Within optB86b-vdW, Al_Mn in full-Heusler MnCo2Ge (substituted fraction x = 1/8) (remark: doubtful: the average over energy may be far from the value at the Fermi level itself, and can even change the other way) is found to have a spin polarization near E_F of 53.60 %. Within HSE, Sb_Pd (site 2 of 2) in Ni3Ti-type TiPd3 (substituted fraction x = 1/36) is found to have a density of states within about 0.4 eV of the Fermi energy of 0.461 states/eV per atom. Mg2Sc2Ir4B in I4/mmm was studied in HSE, where its density of states within about 0.2 eV of the Fermi energy equals 0.176 states/eV per atom. Within HISS+SOC, Li2LaYTe4 in P2/m is found to have a calculated largest energy gap near the Fermi level of 1.573 eV and a calculated electronic gap between occupied and empty levels of 1.573 eV. Within HSE, a neutral S vacancy (5-fold site) in LiSbS2 in R-3 (48-atom cell) is found to have a calculated largest energy gap near the Fermi level of 1.256 eV and a calculated electronic gap between occupied and empty levels of 1.256 eV. Within r²SCAN, Mn_Si in ordered Ge0.75Si0.25 in R-3 (substituted fraction x = 1/16) is found to have a cell parameter a of 9.737 Å, a c-axis lattice parameter of 5.932 Å, a ⟨d⟩ from the doped site to its 4 NNs of 2.465 Å and a relative change in mean atomic volume of -0.262 %. Ta substituting for Se in AgAlSe2O8 in C2/m (1 in 8) was studied in r²SCAN+D3(BJ), where its energy of substitution equals -6.29 eV. Within r²SCAN, Te substituting for P (site 1 of 2) in B7N5P2 in R3m (25% Te) is found to have a density of states within about 0.4 eV of the Fermi energy of 0.074 states/eV per atom.